First-principles data

[ωB97M-V//r²SCAN+rVV10] MgCp2 adsorbed on amorphous Al2O3 with 7.2 OH per nm², associative (non-dissociative) adsorption at 0.90 nm⁻² (remark: not checked against measurements; partly dissociated, with a bond stretched by over 18%; one small patch, and a learned potential made the glass; the surface is metastable, as it has a lower form; a bond of the surface opens): adsorption energy E_ads (negative = exothermic) = -1.78 eV
[rev-vdW-DF2//r²SCAN+rVV10] NbCl5 adsorbed on silicon (100)-(2×1) terminated with one H per dimer atom, associative (non-dissociative) adsorption at 0.85 nm⁻² (remark: not checked against measurements): adsorption energy E_ads (negative = exothermic) = -0.70 eV